Simulation summary

With PBEsol, we obtain for a slab model of the (100) surface of AuNi2Zn (about 8 Å thick (on the ordered crystal's own axes), with Cu for the outermost Au) a workfunction of 4.90 eV.
With HSE06+SOC, we obtain for cubic AlP a calculated maximum gap around the Fermi energy of 2.337 eV and a calculated HOMO-LUMO energy gap ΔEHL of 2.337 eV. As measured, it has a band gap of 2.42 eV (zincblende, 300 K, indirect).